DFT results

| Crystal | System | Method | Remark | Length of the breaking Ir-C bond in the transition state [angstrom] | Magnitude of the imaginary frequency at the transition state in the rigid-slab approximation [1/cm] | Q_ads^TS (Bader, net) [e] | ZPE difference between transition state and initial state [eV] |
|---|---|---|---|---|---|---|---|
| reaction Ir(C2H4)2(acac)* → Ir(C2H4)(acac)* + C2H4* on Ir(211) precovered with 5.5 H per nm² | 1.82 nm² cell, acac: acetylacetonate | rev-vdW-DF2 | DFT didn't follow the whole path | 2.11 | 227 | 0.02 | -0.05 |